Simulation summary

r²SCAN run on 4H-SiC, F_C, 4H polytype, hexagonal (h) C site, neutral, 1 unpaired electron, F relaxed off the site finished: distance from F to Si (the nearest Si among the neighbors of F and of its starting site) = 1.66 Å, distance from F to Si (the 2nd nearest Si among the neighbors of F and of its starting site) = 2.24 Å, distance from F to Si (the 3rd to 4th nearest Si among the neighbors of F and of its starting site) = 2.44 Å
PBEsol run on zinc-blende GeSi [F-43m], interstitial F, ordered model, charge -1 finished: distance from F to Si (the nearest Si) = 1.92 Å, stretching force constant between F and Si (the nearest Si) = 0.8 eV/Å², distance from F to Si (the 2nd to 4th nearest Si) = 2.49 Å, stretching force constant between F and Si (the 2nd to 4th nearest Si) = -0.4 eV/Å², distance from F to Ge (the 3 nearest Ge) = 2.75 Å, stretching force constant between F and Ge (the 3 nearest Ge) = 1.7 eV/Å²